{"compound": "SrRhPuO6", "space_group": "No. 163", "method": "r2SCAN+U", "volume [Å³/atom]": 14.7}
{"compound": "Ca11InSb9", "space_group": "No. 45", "method": "HSE06", "calculated least direct gap [eV]": 1.38, "calculated band gap with spin-orbit coupling [eV]": 1.25, "calculated least direct gap with spin-orbit coupling [eV]": 1.33}
{"compound": "Hf3CoIn", "space_group": "P21/m", "method": "r2SCAN", "electrons per atom (filled shells, Hf 5d)": 3.0, "band centre from the Fermi level (filled shells, Hf 5d) [eV]": -2.02, "electrons per atom (filled shells, Co 3d)": 7.9, "band centre from the Fermi level (filled shells, Co 3d) [eV]": -2.19, "electrons per atom (filled shells, In 5s)": 1.2, "band centre from the Fermi level (filled shells, In 5s) [eV]": -5.92}
{"compound": "Y4InGe3", "space_group": "No. 25", "method": "r2SCAN", "interband ε2 (3 eV)": 13, "interband ε2 (5 eV)": 9.3}